Calculated properties

We ran r2SCAN+rVV10 on a cluster of 4 Ag atoms on the bare TiN(100) surface (lowest-lying isomer found, unreacted with the support) (remark: this method missed its lab check; a larger cell may hold a lower, longer shape) and found that its −E_form per atom of the adsorbed cluster, relative to isolated adatoms (positive = stable) is 0.55 eV, its E_(N−1) + E_1 − E_N (adsorbed clusters and isolated adatom) is 0.97 eV, its energy per atom above the bulk-metal reference is 1.05 eV, its E_b/n relative to isolated gas-phase atoms (positive = bound) is 2.13 eV and its fragmentation energy into adsorbed clusters of 2 and 2 atoms is 1.43 eV.

We ran DFT (PBEsol) on Pt_2 cluster on Si(100)-(2×1) with H on both dimer atoms, one apiece (most stable structure found, including reactions with the surface) (remark: the same calculation in r2SCAN+rVV10 missed its lab check; it reacts with the surface, and a lower structure may well be missing) and found that its −E_form per atom of the adsorbed cluster, relative to isolated adatoms (positive = stable) is 0.49 eV and its energy per atom above the bulk-metal reference is 0.72 eV.